alpha-quartz SiO2 (space group P3221), S on O's site next to interstitial H, net spin 1 μB at charge 0 and 0 μB at charge -1, in a metastable form at charge 0; HSE06 hybrid DFT (remark: one charge is never the lowest (negative U)); mass-weighted displacement ΔQ between charge states 0 and -1 5.76 amu^½ Å; largest atomic displacement between the 0 and -1 charge states 0.58 Å
*Rh(CH2CHCH2)3 → *Rh(CH2CHCH2)2(CH2CHCH) + *H on Rh(211) predosed with oxygen to 7.9 atoms nm⁻², simulation cell of 1.78 nm² in the surface plane; optB88-vdW//rev-vdW-DF2 (remark: the same calculation in rev-vdW-DF2 missed its lab check on clean surfaces' barriers; it binds differently on the clean surface); difference in gas-referenced transition-state energy between the covered and clean surfaces (covered − clean) 2.13 eV